First-principles data

Crystal & Space group & Method & Remark & Ratio of bulk modulus to shear modulus & Longitudinal acoustic velocity [km s⁻¹] & Transverse wave speed c$_{T}$ [km s⁻¹] & Average sound speed v$_{avg}$ [km s⁻¹] & Debye temp. [K] & Minimum lattice contribution to the thermal conductivity [W/(m K)] \\
\hline
Y9In3O2 & P-3m1 & DFT (r2SCAN) & metallic, and in good metals electrons carry most of the heat & 1.69 & 4.69 & 2.70 & 2.99 & 309 & 0.67 \\
BaNiCuZn & R3m & DFT (r2SCAN) & metallic, and in good metals electrons carry most of the heat & 2.77 & 3.69 & 1.82 & 2.04 & 219 & 0.53 \\
cubic LuTl$_{3}$ & #221 & DFT (r2SCAN) & metallic, and in good metals electrons carry most of the heat & 4.21 & 2.38 & 1.01 & 1.14 & 115 & 0.28 \\
tetragonal Ti$_{4}$CrSi$_{3}$ & #140 & DFT (r2SCAN) & metallic, and in good metals electrons carry most of the heat & 1.44 & 7.64 & 4.58 & 5.07 & 619 & 1.6 \\
triclinic C$_{34}$H$_{28}$Cl$_{4}$Cu$_{2}$N$_{2}$O$_{8}$ & #2 & r²SCAN+rVV10 & - & 2.08 & 3.45 & 1.86 & 2.08 & 281 & 0.82 \\
rhombohedral MgFe$_{2}$SnO$_{6}$ & #146 & r²SCAN+U & - & 2.14 & 7.49 & 4.02 & 4.49 & 607 & 1.8 \\
cubic Ca$_{4}$Sb$_{6}$O$_{19}$ & #197 & DFT (r2SCAN) & - & 2.26 & 5.92 & 3.13 & 3.49 & 436 & 1.2 \\
hexagonal TiCuZn & #187 & DFT (r2SCAN) & metallic, and in good metals electrons carry most of the heat & 2.77 & 5.19 & 2.56 & 2.87 & 357 & 1.0 \\
orthorhombic ScCuSi$_{2}$ & #63 & DFT (r2SCAN) & metallic, and in good metals electrons carry most of the heat & 2.02 & 6.66 & 3.64 & 4.06 & 486 & 1.3 \\
Ca3RhN3 & Cmcm & DFT (r2SCAN) & - & 1.80 & 6.41 & 3.63 & 4.03 & 481 & 1.2 \\
cubic Sr$_{6}$Sn$_{2}$N & #225 & DFT (r2SCAN) & - & 1.15 & 3.93 & 2.49 & 2.74 & 255 & 0.48 \\
triclinic RbC$_{2}$N$_{7}$O$_{6}$ & #2 & DFT (r2SCAN) & - & 1.86 & 2.83 & 1.58 & 1.76 & 220 & 0.58 \\
rhombohedral BaCaPdZn & #160 & r²SCAN+rVV10 & metallic, and in good metals electrons carry most of the heat & 2.87 & 2.91 & 1.42 & 1.59 & 149 & 0.31 \\
orthorhombic Mg$_{2}$BN$_{2}$Cl & #61 & DFT (r2SCAN) & - & 2.33 & 7.15 & 3.74 & 4.18 & 513 & 1.4 \\
orthorhombic YPd$_{2}$Au$_{3}$ & #44 & DFT (r2SCAN) & metallic, and in good metals electrons carry most of the heat & 2.98 & 3.89 & 1.88 & 2.11 & 238 & 0.61 \\
cubic Y$_{3}$Au$_{3}$Bi$_{4}$ & #220 & r²SCAN+rVV10 & - & 2.07 & 3.47 & 1.88 & 2.10 & 212 & 0.46 \\